First-principles data

amorphous InGaZnO4 of low density (5.24 g/cm³), O atom (neighbours Ga at 1.85 Å (which has 5 O), Zn at 1.85 Å (4 O), In at 2.11 Å (5 O)), defect-free, quenched sample 7, 1 eV broadening, energy scale calibrated to ZnO's measured peak by LAK with a full core hole on r2SCAN geometries (remark: not checked against measurements; a learned potential made the glass) → peak absorption cross section at the oxygen K edge (1st peak out of 2) 1.35 Mb, O K-edge XANES peak height (absolute cross section, 2nd of 2 peaks) 0.35 Mb